formula; system; functional; remark; closest Th-N separation at the solute atom [Å]; closest Th-Ir separation at the solute atom [Å]; closest Th-Al separation at the solute atom [Å]; Bader charge of the thorium solute [e]; volume of the Voronoi polyhedron around the Th solute [Å³]
thorium segregated at the Ir(111)∥N-terminated wz-AlN(000-1) coincidence interface; ground-state solute site, one solute per 0.77 nm² of interface, lattice-matched at 4:3 surface cells with a 30° twist, AlN strained by 1% and 1%; DFT-r2SCAN; an idealized interface, with no sites tried inside the AlN; 2.30; 2.73; 2.78; 2.05; 18.4